Calculated properties

non-crystalline Ga-Zn oxide of metal composition Ga:Zn = 1:2, O atom (neighbours Ga at 1.83 Å (which has 4 O), Zn at 1.99 Å (4 O), Zn at 2.12 Å (4 O), Zn at 2.13 Å (5 O)), no defects, quench #2, broadening = 1 eV, energy calibrated to expt. ZnO peak / LAK with a full core hole on r2SCAN geometries (remark: not checked against measurements; a learned potential made the glass) / σ_peak (O K-edge absorption, 1st of 3 peaks): 0.90 Mb / X-ray absorption cross-section σ at the 2nd of 3 O K-edge peaks: 1.01 Mb / O K-edge absorption cross section at the 3rd of 3 peaks: 0.40 Mb